[MACE-MPA-0+D3(BJ) (machine-learned potential)] kesterite Cu2ZnGeS4 [I-4, no. 82]: mean atomic volume = 18.4 Å3/atom
[DFT-PBEsol] CaHP [Pnma, no. 62]: compression modulus = 47 GPa
[r²SCAN+D3(BJ)] magnesium tin bromide MgSnBr6 [R-3, no. 148], +1.5% biaxial strain in the (0001) plane (remark: without LO-TO splitting): highest Γ-point phonon frequency = 225 1/cm
[DFT-HSE06] intermetallic CoPd2Ni [P4/mmm, no. 123] (remark: doubtful: it relaxed to a cell whose proportions differ from the given one's by over 8%): formation energy per atom = -0.28 eV per atom
[DFT-PBEsol] Ca2BiSbO6 [R-3], on the lattice of Ba2BiSbO6: lowest zone-centre optic mode frequency (negative when imaginary) = 84.49 1/cm
[PET-MAD-S 1.6 (machine-learned potential)] sodium tin hydride NaSnH [P21/m, no. 11]: mean atomic volume = 21.5 Å3/atom
[PET-MAD-S 1.6 (machine-learned potential)] Be4Si3CN8 [C2, no. 5]: θ_D^el = 1207 K
[PET-OMat-S (machine-learned potential)] intermetallic MnGa4 [Im-3m, no. 229], +1% biaxial strain in the (001) plane: highest Gamma-point phonon wavenumber of the calculated cell = 306.0 1/cm, strain energy = 1.691 meV per atom, mean biaxial stress (tension positive) = 1.542 GPa
[DFT-r2SCAN] intermetallic Ca2AuAl7 [P4mm, no. 99]: mean density of states in a window of roughly ±0.2 eV centred on E_F = 0.221 states/eV per atom
[DFT-HSE06] zinc nickel antimonide ZnNiSb2 [P-3m1, no. 164], on the lattice of AuNiSb2: mean density of states in a window of roughly ±0.2 eV centred on E_F = 0.329 states/eV per atom, mean magnitude of the group velocity on the Fermi surface = 7.394 10⁵ m/s
[DFT-r2SCAN] intermetallic KSrBi [F-43m, no. 216]: theoretical band gap = 1.20 eV
[PET-OMAD-S (machine-learned potential)] CaAl2Te4 [Cccm] (remark: without LO-TO splitting): highest Γ-point phonon frequency = 349 1/cm
[DFT-HSE06] strontium calcium tin oxide SrCaSn2O6 [Pmc21, no. 26]: theoretical smallest direct gap = 3.924 eV
[DFT-r2SCAN] intermetallic BaAgSn [P4/nmm, no. 129]: theoretical band gap = 0.00 eV
[PET-OMat-S+D3(BJ) (machine-learned potential)] B6SbP5 [P31m, no. 157]: G_H = 141.9 GPa, Young's modulus (Voigt–Reuss–Hill average) = 325.0 GPa, highest Gamma-point phonon wavenumber of the calculated cell = 845.9 1/cm, ΔE_mix vs. P63mc BP and P63mc BSb = 45.28 meV per atom, polycrystalline Poisson's ratio ν (Hill average) = 0.145, empirical-model Hv = 21.43 GPa
[GW (G0W0 from HSE06)] CsRbLi4BiSb [Pmm2, no. 25], at 2 GPa: theoretical band gap = 1.77 eV
[DFT-HSE06] intermetallic BaInAu2Zn [I-4m2, no. 119]: formation energy per atom = -0.52 eV per atom
[DFT-r2SCAN] Au2HgCl2Br2 [C2]: density = 6.750 g/cm³, mean NN distance = 2.400 Å, a = 8.286 Å, unit cell dimension b = 13.09 Å, c = 4.076 Å, interaxial angle β in the conventional cell = 113.3 °
[DD-RSH-CAM] LuAlB2O6 [R-3, no. 148]: theoretical smallest direct gap = 10.04 eV
[DFT-r2SCAN] Mg2CdHgS3Se [Pm, no. 6]: m_e* = 0.19 m0
[DFT-PBEsol] intermetallic TaMo [Cmmm, no. 65] (remark: without LO-TO splitting): highest Γ-point phonon frequency = 226 1/cm
[DFT-PBEsol] WV3C4 [Pmm2], on the lattice of WMo3C4 (remark: doubtful): electron-phonon interaction constant lambda = 1.503, electron mean free path λ (300 K) = 0.844 nm
[DFT-HSE06] intermetallic Y2RuNiZn [Imm2, no. 44], +2% biaxial strain in the (001) plane: theoretical band gap = 0.00 eV
[DFT-r2SCAN] Cd2OSe [I-42d, no. 122]: formation energy per atom = -0.93 eV per atom